reaction (CH3)2NNH2* → N(CH3)2* + NH2* on Ru(0001) precovered with 1.3 cod per nm², 1.59 nm² cell, cod: 1,5-cyclooctadiene; optB88-vdW//rev-vdW-DF2 (remark: the same calculation in rev-vdW-DF2 missed its lab check on clean surfaces' barriers; any barrier to entering the layer is left out); ETS − E(gas-phase reactant): -1.23 eV
AlOs [Pm-3m], cadmium dopant on an aluminum site, Δμi ≤ 0 and vacancy E_f ≥ 0 as the only bounds on the rich limits, no limits from other compounds; optB86b-vdW on r2SCAN geometries (remark: not checked against measurements); solution energy of Cd under Os-rich conditions, relative to bulk Cd: 2.51 eV; solution energy of Cd under Al-rich conditions, relative to bulk Cd: 3.25 eV
reaction IrCl(CO)3* → IrCl(CO)2* + CO* on Si-terminated IrSi(011) (axes b < a < c) precovered with 19.1 Ir per nm², simulation cell of 1.57 nm² in the surface plane; rev-vdW-DF2 (remark: this method missed its lab check on clean surfaces' barriers); ETS − E(gas-phase reactant): -3.53 eV
amorphous oxide of In and Zn in the atomic ratio 1:5, nearest metal to an H on metal at an O vacancy holding one H (charge +1); r²SCAN (remark: such values missed their lab check; a learned potential made the glass; some sites include a lasting rearrangement of the glass); magnitude of the ⁶⁷Zn quadrupole coupling constant C_Q, averaged over 18 sites where the metal is Zn: 16.1 MHz; smallest absolute ⁶⁷Zn NQCC (C_Q) of 18 sites with Zn in that position: 7.5 MHz; greatest magnitude of C_Q = e²qQ/h for ⁶⁷Zn among 18 sites where the species is Zn: 25.9 MHz; spread (1 s.d.) in the absolute value of the nuclear quadrupole coupling constant C_Q of ⁶⁷Zn among 18 sites where the atom is zinc: 4.9 MHz
gaseous SF3Cl, name: chlorotrifluorosulfur; G0W0@ωB97X-D3(BJ)//ωB97X-D3(BJ) (remark: not checked against measurements); ionisation energy of occupied level 12, counted from the highest, degenerate levels grouped: 24.3 eV; ionisation energy of occupied level 13, counted from the highest, degenerate levels grouped: 28.3 eV; ionisation energy of occupied level 14, counted from the highest, degenerate levels grouped: 37.3 eV; ionisation energy of occupied level 15, counted from the highest, degenerate levels grouped: 40.3 eV
ZnS [P63mc], wurtzite structure, in tension along [10-10], other stresses relaxed; HSE06 on r2SCAN geometries (remark: on a coarse k-mesh that may miss the band edges); energy gap Eg at the strain of maximum r2SCAN stress: 2.55 eV
bare θ-TaN(0001), ending in Ta, ordered monolayer of the amine C6H7N (R-NH2 → RNH2*, R = phenyl), 2-molecule cell, 4.48 molecules/nm²; rev-vdW-DF2 (remark: this kind of calculation missed its lab check; such tilts were far too large; a ring has leant over, and binds through its carbons); average cant angle of the tails, measured from the surface normal: 53.5 °
amorphous InGaZnO4 with 6.9 OH/nm², band of the Ga-O stretch of O bonded to Ga and Si (one mode per cell) at the reacting site after the step O-SiH2(NEt2)* + H2O → O-SiH2(OH)* + HNEt2 (earlier: SiH2(NEt2)2 binds at O-H and loses NEt2 as HNEt2), lateral cell size 1.2 nm²; PBEsol (remark: not checked against measurements; one small patch, and a learned potential made the glass; the product may have lower forms; rough, from few k-points); IR band intensity per simulation cell (sum over both field directions parallel to the surface): 86 km/mol
4H-CSi [P63mc], lithium dopant on a carbon site, 4H phase, k site of the C sublattice, net charge +3, off-center relaxation of Li to a vacancy–interstitial-type geometry; r2SCAN + T-matrix (remark: not checked against measurements; the defect's scattering is probably a little low; a charged defect's resonance can depend on the cell's size); lowest resonance frequency of phonon scattering from scattering phase shifts, sharp and broad resonances alike: 3.4 THz
a free-standing (001) film of 6 cation layers cut from monoclinic (P21/c) HfO2, 2×1 cell, bare, doped with 1 Y for Hf and 1 interstitial H per 53 Å² cell, dopants in the outermost cation layer; one-shot HSE06 on r2SCAN+rVV10 orbitals and geometries (remark: not checked against measurements; the k-mesh can miss a band edge); IP (surface near the dopants): 7.52 eV; ionization potential on the side away from the dopants: 8.17 eV; χ (dopant-side surface): 2.13 eV; electron affinity of the far surface: 2.77 eV; calculated electronic band gap (counting any surface states): 5.39 eV
GaN(10-10) with one OH on each top Ga and one H on each top N, after 6.1 OH per nm² are replaced by Br, lateral cell area of 0.99 nm²; HSE06//r2SCAN+rVV10; ΔV_vac relative to the unmodified surface, referenced to the bulk-like potential in the slab interior: 1.05 eV
reaction 3 Pt(s) + AlH3(N(CH3)3)(g) → Pt3Al(s) + 1/2 N2(g) + 3 CH4(g); RPBE//rev-vdW-DF2 (remark: this method missed its lab check, putting depositions too far uphill); ΔEel for the reaction: -5.33 eV; ΔG_rxn (200 °C, each gas at 1 bar): -6.94 eV; ΔG_rxn (300 °C, each gas at 1 bar): -7.27 eV; ΔG_rxn (400 °C, each gas at 1 bar): -7.60 eV